Q: What does HSE give for a F interstitial defect in ZrSiO4 [#141] (in the lowest form on its migration path) (remark: a rival form or path lies close; not checked against measurements)?
A: The trace of the relaxation volume tensor for q = +1, EF at the VBM is 8.9 Å3 and the defect relaxation volume in charge state +1 at EF = E_CBM is 13.3 Å3.

Task: estimate the r²SCAN result for the V_B–N complex in HfB2 [#191] (N next to 2 B) (remark: rough, from a coarse k-mesh).
Answer: Ω_rel 0.8 Å3

Task: estimate the HSE result for a Nb–Sr defect pair (Nb_Hf–Sr_Hf) in monoclinic HfO2 [#14] (in its lowest form at each charge) (remark: not checked against measurements).
Answer: trace of the relaxation volume tensor for q = -2, EF at the VBM 11.8 Å3 and defect relaxation volume in charge state -2 at EF = E_CBM 11.6 Å3

Task: estimate the r²SCAN result for Li on Ga's site next to S on O's site in β-Ga2O3 [C2/m] (in its lowest form at each charge) (remark: not checked against measurements).
Answer: trace of the relaxation volume tensor for q = +2, EF at the VBM 12.0 Å3, defect relaxation volume in charge state +2 at EF = E_CBM 26.4 Å3, change in formation energy per unit tensile biaxial strain in the (001) plane for charge state +2 with the Fermi level at the valence band maximum -19 meV/% and formation energy change per unit tensile strain under [100] uniaxial stress, q = +2, EF at the valence band maximum 83 meV/%

Q: What does r²SCAN give for Hg on Sn's site in rutile SnO2 [P42/mnm] (in its lowest form at each charge) (remark: not checked against measurements)?
A: The trace of the relaxation volume tensor for q = -1, EF at the VBM is 7.8 Å3 and the defect relaxation volume in charge state -1 at EF = E_CBM is -0.8 Å3.

Q: What does HSE give for N on C's site next to P on C's site in 4H-SiC [P63mc] (in its lowest form at each charge) (remark: not checked against measurements)?
A: The trace of the relaxation volume tensor for q = +1, EF at the VBM is 9.5 Å3, the defect relaxation volume in charge state +1 at EF = E_CBM is 9.9 Å3, the change in formation energy per unit tensile biaxial strain in the (001) plane for charge state +1 with the Fermi level at the valence band maximum is -279 meV/%, the strain derivative of the defect formation energy for uniaxial stress along [100] (tensile strain positive), charge state +1, EF at the VBM, minimum over defect orientations is -121 meV/% and the max. dE_f/dε over orientations (uniaxial stress ∥ [100], tensile ε > 0, q = +1, EF = E_VBM) is -91 meV/%.

Task: estimate the HSE result for C on Si's site next to Zr on Si's site in alpha-quartz SiO2 [P3221] (in its lowest form at each charge) (remark: not checked against measurements).
Answer: defect relaxation volume for q = 0 -6.8 Å3, slope of the defect formation energy versus biaxial strain in the (001) plane (tensile positive) for charge state 0 17 meV/%, dE_f/dε for uniaxial stress ∥ [100] (ε > 0 in tension, q = 0, min. over orientations) -38 meV/% and highest slope of formation energy vs. tensile strain among defect orientations, uniaxial stress along [100], charge 0 81 meV/%

Task: estimate the r²SCAN result for a F–Ga defect pair (F_O–Ga_Al) in θ-Al2O3 (in its lowest form at each charge) (remark: not checked against measurements).
Answer: trace of the relaxation volume tensor for q = -1, EF at the VBM 7.3 Å3, defect relaxation volume in charge state -1 at EF = E_CBM 0.1 Å3, change in formation energy per unit tensile biaxial strain in the (001) plane for charge state -1 with the Fermi level at the valence band maximum -137 meV/% and formation energy change per unit tensile strain under [100] uniaxial stress, q = -1, EF at the valence band maximum -37 meV/%

Q: What does r²SCAN give for migration of the Cl interstitial in TaB2 [#191] (at the highest saddle for diffusion in three dimensions, Cl next to 2 B, host B displaced off the lattice sites) (remark: the real crystal is probably full of vacancies, unlike this ideal one; rough, from a coarse k-mesh)?
A: The Ω_rel is 27.2 Å3.

Task: estimate the HSE result for interstitial In in zinc-blende ZnS [F-43m] (in the lowest form on its migration path) (remark: a rival form or path lies close; not checked against measurements).
Answer: trace of the relaxation volume tensor for q = +1, EF at the VBM 32.7 Å3 and defect relaxation volume in charge state +1 at EF = E_CBM 42.8 Å3

Q: What does r²SCAN give for the V_Al–Ar complex in AlTi [#123] (Ar next to 4 Ti and 4 Al) (remark: run without spin, though r2SCAN would give the crystal moments; rough, from a coarse k-mesh)?
A: The Ω_rel is 9.4 Å3.

Q: What does DD-r2SCAN give for a B–vacancy defect pair (B_Ga–Va_Ga) in GaN (in its lowest form at each charge) (remark: not checked against measurements)?
A: The trace of the relaxation volume tensor for q = -2, EF at the VBM is -9.1 Å3, the defect relaxation volume in charge state -2 at EF = E_CBM is -21.1 Å3, the change in formation energy per unit tensile biaxial strain in the (001) plane for charge state -2 with the Fermi level at the valence band maximum is 210 meV/%, the strain derivative of the defect formation energy for uniaxial stress along [100] (tensile strain positive), charge state -2, EF at the VBM, minimum over defect orientations is 36 meV/% and the max. dE_f/dε over orientations (uniaxial stress ∥ [100], tensile ε > 0, q = -2, EF = E_VBM) is 93 meV/%.

Task: estimate the r²SCAN result for Cl trapped at a vacancy of Ti in TiB2 [P6/mmm] (Cl next to 6 B and 2 Ti) (remark: rough, from a coarse k-mesh).
Answer: Ω_rel 7.7 Å3

Task: estimate the r²SCAN result for Cl replacing Te in CdTe (in its lowest form at each charge) (remark: not checked against measurements).
Answer: trace of the relaxation volume tensor for q = +1, EF at the VBM -1.9 Å3, defect relaxation volume in charge state +1 at EF = E_CBM 10.9 Å3, change in formation energy per unit tensile biaxial strain in the (001) plane for charge state +1 with the Fermi level at the valence band maximum 3 meV/% and formation energy change per unit tensile strain under [110] uniaxial stress, q = +1, EF at the valence band maximum 2 meV/%

Task: estimate the HSE result for Si on As's site next to a vacancy of As in zinc-blende GaAs [F-43m] (in its lowest form at each charge).
Answer: defect relaxation volume for q = 0 -9.1 Å3, minimum dE_f/dε over defect orientations for biaxial tensile strain in the (001) plane, charge state 0 15 meV/%, max. slope of formation energy vs. (001) biaxial tensile strain across orientational variants of the defect, charge 0 93 meV/%, dE_f/dε for uniaxial stress ∥ [110] (ε > 0 in tension, q = 0, min. over orientations) -10 meV/% and highest slope of formation energy vs. tensile strain among defect orientations, uniaxial stress along [110], charge 0 101 meV/%

Task: estimate the HSE result for an Al–F defect pair (Al_Sc–F_O) in cubic Sc2O3 [#206] (in its lowest form at each charge) (remark: not checked against measurements).
Answer: defect relaxation volume for q = 0 -5.4 Å3

Task: estimate the DD-r2SCAN result for Zn on Cu's site next to a vacancy of O in Cu2O [Pn-3m] (in its lowest form at each charge) (remark: not checked against measurements).
Answer: defect relaxation volume for q = 0 -15.1 Å3

Q: What does HSE give for Se on P's site next to a vacancy of In in zinc-blende InP [F-43m] (in its lowest form at each charge) (remark: the spin is unsure)?
A: The defect relaxation volume for q = 0 is -2.7 Å3, the minimum dE_f/dε over defect orientations for biaxial tensile strain in the (001) plane, charge state 0 is -4 meV/%, the max. slope of formation energy vs. (001) biaxial tensile strain across orientational variants of the defect, charge 0 is 18 meV/%, the dE_f/dε for uniaxial stress ∥ [110] (ε > 0 in tension, q = 0, min. over orientations) is -16 meV/% and the highest slope of formation energy vs. tensile strain among defect orientations, uniaxial stress along [110], charge 0 is 16 meV/%.

Task: estimate the r²SCAN result for P on Al's site near Al on Ru's site in RuAl [Pm-3m].
Answer: defect relaxation volume (216-site supercell) 0.3 Å3, shortest defect–Ru distance 2.32 Å and net atomic charge of the P defect atom from Bader analysis -0.35 e

Task: estimate the DD-r2SCAN result for Ir replacing Ge in rutile GeO2 [#136] (in its lowest form at each charge) (remark: not checked against measurements).
Answer: defect relaxation volume for q = 0 4.7 Å3

Task: estimate the HSE result for a Mg–O defect pair (Mg_B–O_N) in c-BN (in its lowest form at each charge) (remark: not checked against measurements).
Answer: defect relaxation volume for q = 0 9.4 Å3, slope of the defect formation energy versus biaxial strain in the (001) plane (tensile positive) for charge state 0 -370 meV/%, dE_f/dε for uniaxial stress ∥ [110] (ε > 0 in tension, q = 0, min. over orientations) -191 meV/% and highest slope of formation energy vs. tensile strain among defect orientations, uniaxial stress along [110], charge 0 -183 meV/%

Task: estimate the HSEsol result for a Ca–H defect pair (Ca_La–H_i) in rhombohedral AlLaO3 [#167] (in its lowest form at each charge) (remark: rough, as the host's stress is far from linear; the pair may not be bound; not checked against measurements).
Answer: trace of the relaxation volume tensor for q = -2, EF at the VBM 4.7 Å3, defect relaxation volume in charge state -2 at EF = E_CBM 8.2 Å3, change in formation energy per unit tensile biaxial strain in the (001) plane for charge state -2 with the Fermi level at the valence band maximum -6 meV/%, strain derivative of the defect formation energy for uniaxial stress along [100] (tensile strain positive), charge state -2, EF at the VBM, minimum over defect orientations -148 meV/% and max. dE_f/dε over orientations (uniaxial stress ∥ [100], tensile ε > 0, q = -2, EF = E_VBM) 74 meV/%

Q: What does HSE give for an Au–Fe defect pair (Au_Si–Fe_i) in Si (in its lowest form at each charge) (remark: the spin is unsure)?
A: The trace of the relaxation volume tensor for q = -1, EF at the VBM is 9.3 Å3, the defect relaxation volume in charge state -1 at EF = E_CBM is 12.2 Å3, the (dE_f/dε_∥)_min over orientations, (001) biaxial strain, tension positive, q = -1, EF = E_VBM is -79 meV/%, the max. slope of formation energy vs. (001) biaxial tensile strain across orientational variants of the defect, q = -1, EF = VBM is -58 meV/%, the strain derivative of the defect formation energy for uniaxial stress along [110] (tensile strain positive), charge state -1, EF at the VBM, minimum over defect orientations is -47 meV/% and the max. dE_f/dε over orientations (uniaxial stress ∥ [110], tensile ε > 0, q = -1, EF = E_VBM) is -7 meV/%.

Task: estimate the DD-r2SCAN result for C on N's site next to Mg on Al's site in wurtzite AlN [P63mc] (in its lowest form at each charge) (remark: not checked against measurements).
Answer: trace of the relaxation volume tensor for q = -1, EF at the VBM 8.7 Å3, defect relaxation volume in charge state -1 at EF = E_CBM 1.7 Å3, change in formation energy per unit tensile biaxial strain in the (001) plane for charge state -1 with the Fermi level at the valence band maximum -369 meV/% and formation energy change per unit tensile strain under [100] uniaxial stress, q = -1, EF at the valence band maximum -131 meV/%

Task: estimate the GGA-PBEsol result for P replacing Ti in rock salt TiC [#225] (remark: not checked against measurements).
Answer: Ω_rel -2.8 Å3, slope of the defect formation energy versus biaxial strain in the (001) plane (tensile positive) 73 meV/% and strain derivative of the defect formation energy under uniaxial tension along [100] 30 meV/%

Task: estimate the HSE result for a Si–Te defect pair (Si_Sb–Te_Sb) in GaSb (in its lowest form at each charge) (remark: not checked against measurements).
Answer: defect relaxation volume for q = 0 -11.3 Å3, slope of the defect formation energy versus biaxial strain in the (001) plane (tensile positive) for charge state 0 44 meV/%, dE_f/dε for uniaxial stress ∥ [110] (ε > 0 in tension, q = 0, min. over orientations) 20 meV/% and highest slope of formation energy vs. tensile strain among defect orientations, uniaxial stress along [110], charge 0 23 meV/%

Task: estimate the r²SCAN result for vanadium replacing Zn in ZnO (in its lowest form at each charge) (remark: not checked against measurements).
Answer: trace of the relaxation volume tensor for q = +3, EF at the VBM 14.8 Å3, defect relaxation volume in charge state +3 at EF = E_CBM 19.8 Å3, change in formation energy per unit tensile biaxial strain in the (001) plane for charge state +3 with the Fermi level at the valence band maximum -184 meV/% and formation energy change per unit tensile strain under [100] uniaxial stress, q = +3, EF at the valence band maximum -48 meV/%

Task: estimate the r²SCAN result for He trapped at a vacancy of Hf in HfN [Fm-3m] (He next to 6 N) (remark: rough, from a coarse k-mesh).
Answer: Ω_rel -1.5 Å3

Q: What does HSE give for a Ge interstitial defect in HfSiO4 [#141] (in the lowest form on its migration path) (remark: depends on the cell's size; a rival form or path lies close; not checked against measurements)?
A: The trace of the relaxation volume tensor for q = +4, EF at the VBM is 16.4 Å3 and the defect relaxation volume in charge state +4 at EF = E_CBM is 32.1 Å3.

Task: estimate the r2SCAN (VASP) result for As on B's site at the coherent twin boundary on (111) in BP [F-43m] (a rotation twin, charge 0).
Answer: relaxation volume far from the fault 13.6 Å3

Q: What does HSE give for S on P's site next to a vacancy of Ga in zinc-blende GaP [F-43m] (in its lowest form at each charge) (remark: not checked against measurements)?
A: The trace of the relaxation volume tensor for q = -2, EF at the VBM is -11.4 Å3, the defect relaxation volume in charge state -2 at EF = E_CBM is -4.9 Å3, the change in formation energy per unit tensile biaxial strain in the (001) plane for charge state -2 with the Fermi level at the valence band maximum is 71 meV/%, the strain derivative of the defect formation energy for uniaxial stress along [110] (tensile strain positive), charge state -2, EF at the VBM, minimum over defect orientations is 31 meV/% and the max. dE_f/dε over orientations (uniaxial stress ∥ [110], tensile ε > 0, q = -2, EF = E_VBM) is 38 meV/%.

Task: estimate the r²SCAN result for an Ar interstitial defect in Ru [#194] (most stable site, Ar next to 4 Ru) (remark: rough, from a coarse k-mesh).
Answer: Ω_rel 23.3 Å3